Crystal & Symmetry & Case & observed & Functional & Theoretical E$_{gap}$ [eV] \\
\hline
Sb4Se3Te3 & C2/m & sheet, 2 layers & bulk Sb2Se1.5Te1.5 (alloy): optical gap 0.09 eV (optical properties) & PBE+D3 & 0.41 \\
CaGe & - & (001) film, about 8 Å thick & - & DFT-PBE & 0.00 \\